Calculated properties

DD-PBE0 on HSE06 geometries predicts that Na on Al's site in wurtzite AlN in P63mc (charge +1, spin 3/2, about C3v symmetry, nucleus: Al with 4 N at 1.86 to 1.90 Å, 3.22 Å from the atom with the most spin, mean of 3 alike) (remark: the isotropic part lacks core polarization) has an isotropic component of the aluminum-27 hyperfine interaction of -3.71 MHz and a b(²⁷Al) = (A∥ − A_iso)/2 of 0.22 MHz.